Within transition-state theory on HSE06-D3(BJ)//r²SCAN+rVV10, bis(cyclopentadienyl)dimethylhafnium adsorbed on a full inhibitor layer of butylphosphonic acid (bound by BuPO3H2 + OH* → PC4H10O3* + H2O; 3.4 per nm²), less one molecule per cell, on amorphous SiO2 with 4.1 OH per nm² (1.45 nm² cell, gas at 10 Pa) (remark: not checked against measurements; one patch of a glass that a learned potential made; the slab has a lower form; with estimated vibrations) is found to have a log10 of the equilibrium fractional coverage by the intact molecule, ignoring reactions (250 °C) of -6.0.

Within RPBE//r²SCAN+rVV10, the reaction O-H* + Hf(NMe2)4 → O-Hf(NMe2)3* + HNMe2 (first ligand exchange) on hydroxylated monoclinic HfO2(-111) with 2.3×10¹⁴ cm⁻² terminal and 2.3×10¹⁴ cm⁻² bridging OH groups (cell cross-section 1.31 nm² parallel to the surface) (remark: not checked against measurements) is found to have an adsorption energy before reaction (negative if bound) of 0.91 eV, a reaction energy (from the separated reactants to the separated products) of -0.87 eV and a reaction energy (from the separated reactants to the adsorbed products, before desorption) of 0.50 eV.

Within HSE06 on r²SCAN+rVV10 geometries, antipolar orthorhombic (Pbca) ZrO2 with Gd on 12.5% of the cation sites, Ge on 6.25% of the cation sites and compensating vacancies on 3.12% of the O sites (stress-free, one quasi-random Zr26Gd4Ge2O62 cell) (remark: not checked against measurements; 4f levels left out) is found to have a computed band gap (counting any defect levels) of 5.17 eV.

Within r²SCAN+rVV10, AlMe2Cl adsorbed on a free monolayer of h-BN (undissociated, 0.74 molecules/nm²) is found to have a deformation energy of the surface of 0.23 eV, a deformation energy of the adsorbate of 0.26 eV, an interaction energy of the deformed adsorbate and surface of -1.10 eV and a nonlocal dispersion term of the adsorption energy of -0.31 eV.

Within GGA-PBEsol, Pd on Ti's site in TiSi2 (Fddd) (with a the shortest axis and c the longest) (remark: not checked against measurements) is found to have a formation energy relative to that of Pd's most stable site (extreme Ti-rich limit, where a native defect costs no energy) of 1.24 eV, a formation energy relative to that of Pd's most stable site (extreme Si-rich limit, where a native defect costs no energy) of 0.00 eV and a formation energy relative to that of Pd's most stable site (chemical potentials midway between their two extremes) of 0.00 eV.

Within HSE06-D3//r²SCAN+rVV10, AlMe2Cl adsorbed on hydroxylated α-Al2O3(1-102), with 4.1 terminal OH and 4.1 bridging OH per nm² (coverage 0.82 per nm², intact) (remark: not checked against measurements; counts from the monomer, though the vapour can be largely dimers) is found to have an adsorption energy (negative if bound) of -2.53 eV.

the gas-phase reaction ScCp2(NHtBu) → ScCp2 + NHtBu was studied in PBE0-D3(BJ), where its Sc-N distance to the leaving ligand in the reactant equals 2.011 Å, its total Wiberg-Mayer bond order to the leaving ligand equals 0.96, its relaxed force constant of the bond that breaks equals 231 N/m, its Bader charge on the leaving ligand in the reactant equals -0.62 e and its electronic dissociation energy to unrelaxed fragments equals 381 kJ/mol.

Within DD-PBE0, the H2O/2OH defect from one additional water molecule in reduced-density a-InGaZnO4 (5.24 g/cm³) (at a site beside a void where it rests at charge 0 as two hydroxyls, with O bonded to In at 2.06 Å, In at 2.09 Å, and O bonded to Zn at 2.02 Å, In at 2.33 Å, In at 2.38 Å) (remark: a learned potential made the glass; not checked against measurements, and a related check on crystals missed; one site in one model) is found to have an energy as two hydroxyls less that as the whole molecule of -0.49 eV.

Cr at the Hf position in HfZrO4 (P21, monoclinic) (ordered alloy) was studied in HSE (remark: a charge may not be stable; a further charge may be stable; this method missed its lab check), where its lowest stable charge equals -2 e.

loss of the N(CH3)2 ligand from Mo(N(CH3)2)* to the Mo(111) surface, leaving Mo* was studied in optB88-vdW//rev-vdW-DF2 (remark: the same calculation in rev-vdW-DF2 missed its lab check), where its activation barrier from the adsorbed reactant equals 1.07 eV.

Within ωB97M(2)//PBE0-D3(BJ), the gas-phase reaction SnCl3(NiPr2) → SnCl3(NHiPr) + propene (remark: not checked against measurements) is found to have a reaction enthalpy at 298 K of 70.0 kJ/mol.

(Mg, Hf)-codoped w-AlN with Mg on 8.33% and Hf on 8.33% of cation sites ((0001) film, +2% biaxial strain, one Al40Mg4Hf4N48 SQS) was studied in r²SCAN (remark: not checked against measurements), where its static permittivity perpendicular to c (at fixed strain) equals 8.69 and its static permittivity along c (at fixed strain) equals 11.52.

Within HSE06 (relaxed in HSE06), the self-trapped-hole peroxide state (q = +2) in a-In-Ga-Zn-O with In:Ga:Zn = 1:4:1 (located within a few Å of an O atom contributing to the VBM, whose bonds were originally 1.90 Å to Ga and 1.91 and 1.98 Å to Zn) (remark: a learned potential made the glass; not checked against measurements, and a related check on crystals missed; one site in one model; includes a lasting rearrangement of the glass) is found to have an effective correlation energy U of -0.34 eV.

Within RPBE-D3//r²SCAN+rVV10, N2 adsorbed on hydroxylated bixbyite Y2O3(111), with 3.1 bridging OH per nm² (coverage 0.52 per nm², intact) (remark: not checked against measurements) is found to have an adsorption energy (negative if bound) of -0.19 eV.

Within B2GP-PLYP-D3(BJ)//ωB97X-D3(BJ), the gas-phase ion-pair formation e⁻ + WClBr4 → WClBr3⁺ + Br⁻ + e⁻ (remark: not checked against measurements) is found to have a thermochemical threshold energy at 0 K of 6.72 eV.

Within r²SCAN, an N vacancy close to the Si3N4/Al0.25Ga0.75N interface for the two polar orientations of Al0.25Ga0.75N (depth 3.7 Å in a-Si3N4 from interface 2 with the N face (000-1) of Al0.25Ga0.75N, site with 3 Si neighbours, E_F = E_V(Al0.25Ga0.75N), referenced to isolated N2 molecules) (remark: one site in one model; includes a wider rearrangement of the stack; not converged with the cell's size; not checked against measurements) is found to have a formation energy (charge -1) of 3.27 eV.